Calculated properties

Compound  Space group  Method  Average nearest-neighbor distance around Al (CN = 14) [Å]
Ta2AlW6Ti3  Imm2, orthorhombic  r2SCAN  2.948